With GGA-PBEsol, we obtain for FeGa3Mg2 (Cmcm, No. 63) a lowest optical phonon at the zone centre (negative if imaginary) of 75.47 cm⁻¹.